Crystal	System	experiment	Method	Computed E_g [eV]
A15 trichromium silicide	-2% biaxial strain in the (111) plane	unstrained Cr3Si (A15, Pm-3n): band gap 0 eV (metallic, no gap)	OFR2	0.0